First-principles data

Tetrakis(ethylmethylamido)hafnium adsorbed on a-HfO2 with 6.7 F/nm² (supercell area of 1.19 nm²) was studied in transition-state theory on optB88-vdW//r2SCAN+rVV10 (remark: not checked against measurements; crowded by its periodic images; one patch of a glass that a learned potential made; the slab has a lower form), where its Arrhenius activation energy of molecular desorption (250 °C) equals 2.59 eV, its log10 of the rate constant of molecular desorption in s⁻¹ (150 °C) equals -7.4, its log10 of the rate constant of molecular desorption in s⁻¹ (250 °C) equals -1.5, its log10 of the rate constant of molecular desorption in s⁻¹ (350 °C) equals 2.5 and its log10 of the rate constant of molecular desorption in s⁻¹ (450 °C) equals 5.3.